{"compound": "cubic boron nitride", "system": "Ni dopant on a B site, q = -1, S = 1, approx. Cs point group", "method": "PBEsol on HSE06 geometries", "net spin on all the B atoms [electrons]": 0.08, "net spin on all the N atoms [electrons]": 0.66, "net spin on all the Ni atoms [electrons]": 1.26}